{"compound": "unsupported (101) nanosheet comprising 8 cationic layers of orthorhombic Pca21-HfO2", "system": "polar axis along c, 5 H2O adsorbed on each surface per 36 Å² cell", "method": "PBEsol on r²SCAN+rVV10 geometries", "remark": "not checked against measurements; includes the effect of the field from its faces' net charge", "energy with respect to the bulk monoclinic (P21/c) phase and isolated H2O at 0 K [meV per cation]": -149.0}